crystal	space group	method	remark	formation enthalpy [eV/atom]
SrPt3Si2	P6/mmm	HSE06 hybrid DFT	-	-1.0
Fe2Y3B2N3	I4/mmm	HSE06 hybrid DFT	doubtful: it includes the strain energy of another functional's geometry	-1.1
Cd2HgS2Te	Imm2	TPSS	doubtful: it includes the strain energy of another functional's geometry	-0.4
Pd3Tl2Se4	Fmmm	DFT-LDA	doubtful: it includes the strain energy of another functional's geometry	-0.3
Ga2Mg4Sr	Cmmm	HSE06 hybrid DFT	doubtful: it includes the strain energy of another functional's geometry	-0.2
Al2TiBa3O9	P-3m1	GGA-PBEsol	-	-2.9
InY3O	P63/mmc	DFT-LDA	doubtful: it includes the strain energy of another functional's geometry	-1.6
ordered Mg1.5Zn4.5Al	Immm	MACE-MPA-0 (machine-learned potential)	-	0.0